DFT results

ωB97M-V/C-PCM//B3LYP-D4 with no outer waters run on the aqueous equilibrium [Ni(H2O)6]²⁺ + CH2N5⁻ ⇌ [Ni(CH2N5)(H2O)5]⁺ + H2O, ligand, in any protonation state: 5-aminotetrazolate (remark: the same calculation in ωB97M-V/SMD missed its lab check) finished: log K for binding at 25 °C = 9.4
PBE0-D3(BJ)/SMD//B3LYP-D4 with no outer waters run on complexation reaction [Y(H2O)8]³⁺ + C4H4O6²⁻ = [Y(C4H4O6)(H2O)5]⁺ + 3 H2O in water, ligand, in any protonation state: L-tartrate (remark: the same calculation in ωB97M-V/SMD missed its lab check; the method's mean absolute error on like measurements is 8.8 log units) finished: log K for binding at 25 °C = 12.5
ωB97M-V/SMD//B3LYP-D4 with 12 explicit outer waters run on the aqueous equilibrium [Ga(H2O)6]³⁺ + C3H6NO2⁻ ⇌ [Ga(C3H6NO2)(H2O)4]²⁺ + 2 H2O, ligand, in any protonation state: L-alaninate (remark: this method missed its lab check; the method's mean absolute error on like measurements is 1.8 log units) finished: log K for binding at 25 °C = 10.9, ΔrG° at 25 °C = -62.4 kJ mol⁻¹
LC-ωPBE-D3(BJ)/SMD//B3LYP-D4 with no outer waters run on substitution of NO3⁻ for H2O in aqueous [Au(H2O)4]³⁺ to form [Au(NO3)(H2O)3]²⁺, ligand, in any protonation state: nitrate (remark: the same calculation in ωB97M-V/SMD missed its lab check; the method's mean absolute error on like measurements is 8.8 log units) finished: log K for binding at 25 °C = 9.8
LC-ωPBE-D3(BJ)/SMD//B3LYP-D4 with no outer waters run on complexation equilibrium [Ni(H2O)6]²⁺ + HO2⁻ ⇌ [Ni(HO2)(H2O)5]⁺ + H2O in water, ligand, in any protonation state: peroxide (remark: the same calculation in ωB97M-V/SMD missed its lab check; the method's mean absolute error on like measurements is 8.8 log units) finished: log K for binding at 25 °C = 11.1
PBE0-D3(BJ)/SMD//B3LYP-D4 with no outer waters run on the aqueous equilibrium [La(H2O)9]³⁺ + C2H6O7P2²⁻ ⇌ [La(C2H6O7P2)(H2O)6]⁺ + 3 H2O, ligand, in any protonation state: 1-hydroxyethane-1,1-diphosphonate (remark: the same calculation in ωB97M-V/SMD missed its lab check; the method's mean absolute error on like measurements is 8.8 log units) finished: log K for binding at 25 °C = 15.2
PBE0-D3(BJ)/SMD//B3LYP-D4 with 12 explicit outer waters run on [Mn(NH3)5(H2O)]²⁺ + NH3 ⇌ [Mn(NH3)6]²⁺ + H2O in water (remark: the same calculation in ωB97M-V/SMD missed its lab check; the method's mean absolute error on like measurements is 2.2 log units) finished: log K for binding at 25 °C = 1.1
PBE0-D3(BJ)/SMD//B3LYP-D4 with no outer waters run on aqueous-phase displacement of H2O from the [RhCl(H2O)5]²⁺ ion by Cl⁻ to form [RhCl2(H2O)4]⁺ (remark: the same calculation in ωB97M-V/SMD missed its lab check; the method's mean absolute error on like measurements is 8.8 log units) finished: log K for binding at 25 °C = 14.6